Calculated properties

The band of the antisymmetric Si-O stretch of O bonded to two Si (one mode per cell) at the reacting site after the step O-H* + Si(nPr)(OMe)3 → O-Si(nPr)(OMe)2* + MeOH on amorphous SiO2 surface carrying 4.1 × 10¹⁴ OH/cm² (supercell cross-section 1.5 nm²) was studied in PBEsol (remark: such values missed their lab check in r2SCAN+rVV10; one small patch, and a learned potential made the glass; the product may have lower forms), where its wave number (harmonic) equals 1118 1/cm.